Calculated properties

DFT (PBEsol) gives a Cl substitutional on C (Cl_{C}) in 4H-SiC (4H polytype, C(h) site, neutral charge state, 1 unpaired electron) (remark: from a small supercell, whose images affect the defect strongly) a shortest Cl–Si distance around Cl (×2) of 2.22 Å, a Cl–Si stretching force constant for the 2 nearest Si neighbors of 3.9 eV/Å², a distance between Cl and its 3rd closest Si neighbor of 2.47 Å, a Cl–Si stretching force constant for the 3rd nearest Si atom of 1.1 eV/Å², a Cl–Si distance (4th nearest Si atom) of 2.54 Å and a k_stretch(Cl–Si) for the 4th nearest Si of 1.0 eV/Å².